formula; space group; system; functional; formation energy [eV]
TiNbAlC; P-3m1; neutral Nb-on-Ti antisite, 32-atom cell, from the pure elements; PET-MAD-S 1.6 (machine-learned potential); 0.21
Hf₃ZrN₄; Cmmm, No. 65; neutral Zr vacancy, +0.75% equibiaxial strain in (001) ∥ cubic {110}, supercell size: 32 atoms, pure elemental reservoirs; SevenNet-0 (machine-learned potential); 2.12